Simulation summary

formula  symmetry  case  theory  result
rhombohedral Li3Ag3Sn2  R3m, #160  under uniaxial strain of +0.5% in the [1-100] direction  PBE+D3  computed bandgap 0.00 eV
Bi3AsSeSTe4  -  ultrathin sheet  DFT-LDA  computed minimum direct band gap 0.979 eV